{"compound": "Ag2Te2Se", "space_group": "C2/m", "system": "-1.5% biaxial strain in the (001) plane", "method": "DFT (PBEsol)", "remark": "doubtful", "ΔE vs. the undeformed cell [meV per atom]": 1.427}
{"compound": "Ag8In3Sn", "space_group": "R3m, No. 160", "system": "[0001] axis strained uniaxially by +3%", "method": "HSE06 hybrid DFT", "ΔE vs. the undeformed cell [meV per atom]": 4.223, "uniaxial stress (tension positive) [GPa]": 2.313}
{"compound": "Sb2AsS2", "space_group": "C2/m, No. 12", "system": "(100) biaxial strain, ε = +1.5%", "method": "r²SCAN+D3(BJ)", "ΔE vs. the undeformed cell [meV per atom]": 2.653, "half-trace of the in-plane stress tensor (compression negative) [GPa]": 1.149}
{"compound": "zinc-blende ZnTe", "system": "shear strain of +3.38% between the [110] and [001] directions", "method": "MACE-MPA-0 (machine-learned potential)", "ΔE vs. the undeformed cell [meV per atom]": 3.057, "τ_shear [GPa]": 0.968}
{"compound": "Ga4As3Bi", "space_group": "P-43m, No. 215", "system": "shear strain of +3% between the [001] and [110] directions", "method": "MACE-MPA-0 (machine-learned potential)", "ΔE vs. the undeformed cell [meV per atom]": 2.373, "τ_shear [GPa]": 0.970}
{"compound": "Ag2Sn2SiGeSe8", "space_group": "C2, No. 5", "system": "(010) biaxial strain, ε = -3%", "method": "CHGNet 0.3.0 (machine-learned potential)", "remark": "doubtful: it relaxed to a cell whose proportions differ from the given one's by over 8%", "ΔE vs. the undeformed cell [meV per atom]": 1.819, "half-trace of the in-plane stress tensor (compression negative) [GPa]": -0.353}
{"compound": "Ba2CoB2O6", "space_group": "R-3m", "system": "+1.2% biaxial strain in the (0001) plane", "method": "SevenNet-0 (machine-learned potential)", "ΔE vs. the undeformed cell [meV per atom]": 2.964, "half-trace of the in-plane stress tensor (compression negative) [GPa]": 3.025}
{"compound": "C10H4Cl5NO2S", "space_group": "P-1, No. 2", "system": "-3% uniaxial deformation along [001], cell otherwise fixed", "method": "BEEF-vdW", "ΔE vs. the undeformed cell [meV per atom]": 1.227, "uniaxial stress (tension positive) [GPa]": -0.531}
{"compound": "VPd7", "space_group": "I4/mmm, No. 139", "system": "(110)-plane biaxial strain: +3%, cell clamped out of plane", "method": "PET-MAD-S 1.6 (machine-learned potential)", "ΔE vs. the undeformed cell [meV per atom]": 29.70, "half-trace of the in-plane stress tensor (compression negative) [GPa]": 9.995}
{"compound": "MgTe", "space_group": "F-43m, No. 216", "system": "(110) biaxial strain, ε = +0.5%", "method": "DFT (PBEsol)", "ΔE vs. the undeformed cell [meV per atom]": 0.277, "half-trace of the in-plane stress tensor (compression negative) [GPa]": 0.281}
{"compound": "Mo3RuIrPt", "space_group": "Amm2, No. 38", "system": "[001] axis strained uniaxially by -2.4%", "method": "DFT (PBEsol)", "remark": "doubtful", "ΔE vs. the undeformed cell [meV per atom]": 10.08}
{"compound": "PdNiGe2", "space_group": "P21/m", "system": "-3.6% uniaxial strain along [001]", "method": "HSE06 hybrid DFT", "remark": "doubtful", "ΔE vs. the undeformed cell [meV per atom]": 6.043}
{"compound": "CrFe5Al2", "space_group": "I4/mmm", "system": "+2.4% uniaxial strain along [001]", "method": "DFT-LDA", "ΔE vs. the undeformed cell [meV per atom]": 2.719, "uniaxial stress (tension positive) [GPa]": 2.938}
{"compound": "Ge4Sb2S7", "space_group": "R-3m, No. 166", "system": "-3% uniaxial deformation along [1-100], cell otherwise fixed", "method": "rev-vdW-DF2", "ΔE vs. the undeformed cell [meV per atom]": 7.371, "uniaxial stress (tension positive) [GPa]": -3.608}
{"compound": "K2NiF4-type Ba2ZrO4", "system": "[001] axis strained uniaxially by +2%", "method": "DFT-LDA", "ΔE vs. the undeformed cell [meV per atom]": 3.428, "uniaxial stress (tension positive) [GPa]": 3.421}
{"compound": "SnC", "space_group": "P63mc, No. 186", "system": "[11-20] axis strained uniaxially by -1.6%", "method": "SevenNet-0 (machine-learned potential)", "ΔE vs. the undeformed cell [meV per atom]": 2.669, "uniaxial stress (tension positive) [GPa]": -3.252}